{"formula": "CaPdF6", "sg": "Fm-3m", "case": "biaxial ε∥ = +1%, (111) plane", "xc": "LC-ωPBE", "calculated lowest direct band-gap energy E_dir [eV]": 10.18}
{"formula": "VCu2", "sg": "Immm", "xc": "r²SCAN", "volume [Å³ per atom]": 12.0}
{"formula": "TaAu3Zn2", "sg": "P4/mmm", "case": "on the lattice of TaCu3Zn2", "xc": "vdW-DF-C09", "calculated Eg [eV]": 0.00}
{"formula": "Hf3Ni2Cu", "sg": "P4/mmm", "xc": "SevenNet-l3i5 (machine-learned potential)", "volume [Å³ per atom]": 16.5}